DFT results

Q: What does r²SCAN on r²SCAN+rVV10 geometries give for a surface Ru atom (bonded to 9 Ru, and to C of the adsorbate; level with the adsorbate-free surface's top heavy atom; one of 3 alike) beside reacted Hf(MeCp)2Me(OMe) (split into C13H17HfO (on Ru) and CH3 (on Ru)) on adsorbate-free Ru(0001) (adsorbate coverage of 0.63 per nm²) (remark: other products may be lower)?
A: The net Bader charge of the ruthenium atom in the ground state is 0.05 e, the Bader charge on core-ionised Ru, counting the hole's positive charge is -0.23 e and the spread of the Ru 3d5/2 initial-state shifts across like atoms (highest minus lowest) is 0.06 eV.